When gaseous Hf(NCO)⁺ (singlet, cation of: (isocyanato)hafnium) is calculated with B2GP-PLYP-D3(BJ)//ωB97X-D3(BJ), the singlet–triplet electronic energy gap (ET − ES) is 0.33 eV.
We ran r2SCAN-D4//ωB97X-D3(BJ) on gaseous IrOI (name: iodooxoiridium) (remark: a ground state's spin is unsure) and found that its singlet–triplet electronic energy gap (ET − ES) is 0.03 eV.
We ran PBE0-D3(BJ)//ωB97X-D3(BJ) on gaseous MoCp2Br⁺ (singlet, cation of: bromobis(cyclopentadienyl)molybdenum) (remark: a ground state's spin is unsure) and found that its singlet–triplet electronic energy gap (ET − ES) is -0.04 eV.
We ran ωB97M-V//ωB97X-D3(BJ) on gaseous HfCl2(NH3) (name: amminedichlorohafnium) (remark: spin-contaminated) and found that its singlet–triplet electronic energy gap (ET − ES) is 0.35 eV.
We ran ωB97M-V//ωB97X-D3(BJ) on gaseous Co(PF3)2⁻ (singlet, anion of: bis(trifluorophosphine)cobalt) (remark: a ground state's spin is unsure; spin-contaminated) and found that its singlet–triplet electronic energy gap (ET − ES) is 0.16 eV.
When gaseous WSF2 (name: difluorosulfidotungsten) is calculated with PBE0-D3(BJ)//ωB97X-D3(BJ), the singlet–triplet electronic energy gap (ET − ES) is 0.12 eV.
We ran ωB97M-V//ωB97X-D3(BJ) on gaseous ScH2⁻ (singlet, anion of: scandium dihydride) (remark: spin-contaminated) and found that its singlet–triplet electronic energy gap (ET − ES) is 0.18 eV.
When gaseous Zn(NHtBu)⁺ (singlet, cation of: (tert-butylamido)zinc) is calculated with PBE0-D3(BJ)//ωB97X-D3(BJ) (remark: the ion is at best metastable), the singlet–triplet electronic energy gap (ET − ES) is 0.14 eV.
When gaseous VCl3(NMe2)⁺ (singlet, cation of: trichloro(dimethylamido)vanadium) is calculated with r2SCAN-D4//ωB97X-D3(BJ), the singlet–triplet electronic energy gap (ET − ES) is 0.85 eV.
We ran ωB97M-V//ωB97X-D3(BJ) on gaseous RuOI⁺ (singlet, cation of: iodooxoruthenium) (remark: the triplet is spin-contaminated, so the true gap may differ much; a ground state's spin is unsure; spin-contaminated) and found that its singlet–triplet electronic energy gap (ET − ES) is 0.31 eV.
When gaseous Ti(OMe)3⁻ (singlet, anion of: trimethoxotitanium) is calculated with r2SCAN-D4//ωB97X-D3(BJ) (remark: more diffuse functions might bind the anion more), the singlet–triplet electronic energy gap (ET − ES) is 0.24 eV.
When gaseous ScF2⁻ (singlet, anion of: scandium difluoride) is calculated with PBE0-D3(BJ)//ωB97X-D3(BJ), the singlet–triplet electronic energy gap (ET − ES) is 0.35 eV.
We ran PBE0-D3(BJ)//ωB97X-D3(BJ) on gaseous Mo(CO)2(NH3) (name: amminedicarbonylmolybdenum) (remark: a ground state's spin is unsure) and found that its singlet–triplet electronic energy gap (ET − ES) is 0.00 eV.
We ran B2GP-PLYP-D3(BJ)//ωB97X-D3(BJ) on gaseous PdBr2 (name: palladium dibromide) and found that its singlet–triplet electronic energy gap (ET − ES) is 0.36 eV.
When gaseous OsMe3⁻ (singlet, anion of: trimethylosmium) is calculated with ωB97M-V//ωB97X-D3(BJ), the singlet–triplet electronic energy gap (ET − ES) is 0.17 eV.
We ran PBE0-D3(BJ)//ωB97X-D3(BJ) on gaseous WSF3⁻ (singlet, anion of: trifluorosulfidotungsten) and found that its singlet–triplet electronic energy gap (ET − ES) is 0.13 eV.
We ran B2GP-PLYP-D3(BJ)//ωB97X-D3(BJ) on gaseous RhCl3 (name: rhodium trichloride) (remark: a ground state's spin is unsure) and found that its singlet–triplet electronic energy gap (ET − ES) is 0.16 eV and its E_elec(quintet) − E_elec(singlet) is 0.40 eV.
When gaseous TiCp(OMe)2⁻ (singlet, anion of: (cyclopentadienyl)dimethoxotitanium) is calculated with PBE0-D3(BJ)//ωB97X-D3(BJ) (remark: a ground state's spin is unsure; more diffuse functions might bind the anion more; the ion is at best metastable), the singlet–triplet electronic energy gap (ET − ES) is -0.11 eV.
When gaseous ZrCl2(OiPr)⁻ (singlet, anion of: dichloro(isopropoxo)zirconium) is calculated with r2SCAN-D4//ωB97X-D3(BJ), the singlet–triplet electronic energy gap (ET − ES) is 0.05 eV.
We ran B2GP-PLYP-D3(BJ)//ωB97X-D3(BJ) on gaseous RhCp(CO) (name: carbonyl(cyclopentadienyl)rhodium) (remark: a ground state's spin is unsure) and found that its singlet–triplet electronic energy gap (ET − ES) is 0.27 eV.
When gaseous SOF⁻ (singlet, anion of: fluorooxosulfur) is calculated with PBE0-D3(BJ)//ωB97X-D3(BJ), the singlet–triplet electronic energy gap (ET − ES) is 0.40 eV.